rhombohedral PbHgS2 (R-3m) | AM05 | E_form: -0.22 eV per atom
triclinic CaCuV4O12 (P-1), (001)-plane biaxial strain: +0.75% | PBE | largest local magnetic moment (spin contribution): 0.592 Bohr magnetons | energy difference ΔE with respect to the unstrained lattice: 0.139 meV per atom | direction-averaged in-plane stress σ_ip (positive for tension): 0.528 GPa